Computed values

Compound & Case & Method & Remark & Result \\
\hline
2-atom bismuth cluster supported on the bare (10$\bar{1}$0) surface of wurtzite ZnO & lowest-energy structure found, unreacted with the surface & r2SCAN+rVV10 & this method missed its lab check & binding energy per atom against isolated adatoms (positive if bound) 0.64 eV; energy to detach one atom as an isolated adatom 1.29 eV; binding energy per atom against free atoms (positive if bound) 2.21 eV \\
Zn_2 cluster on α-cristobalite SiO$_2$(101) (2.4 OSiMe3/nm², 2.4 OH/nm²) & lowest-energy structure found, unreacted with the surface & HSE06+D3(BJ)//r2SCAN+rVV10 & the same calculation in r2SCAN+rVV10 missed its lab check; an atom lies within the surface; may include a change of the surface itself; includes the cost of raising sunken adatoms to the surface & binding energy per atom against isolated adatoms (positive if bound) -0.07 eV; energy to detach one atom as an isolated adatom -0.13 eV \\
a 2-atom In cluster on bare Si(100), with buckled dimers (p(2×2)) & lowest form found, unreacted with the surface & HSE06+D3(BJ)//r2SCAN+rVV10 & the same calculation in r2SCAN+rVV10 missed its lab check & binding energy per atom against isolated adatoms (positive if bound) 0.39 eV; energy to detach one atom as an isolated adatom 0.78 eV; binding energy per atom against free atoms (positive if bound) 3.08 eV \\